First-principles data

According to ωB97M-V//ωB97X-D3(BJ), gas-phase RhBr2 fragmenting into RhBr and atomic bromine (remark: not checked against measurements) has a bond dissociation energy at 0 K of 2.38 eV. According to B2GP-PLYP-D3(BJ)//ωB97X-D3(BJ), gas-phase InCl3(OH2) fragmenting into InCl2(OH2) and atomic chlorine (remark: not checked against measurements) has a bond dissociation energy at 0 K of 3.80 eV.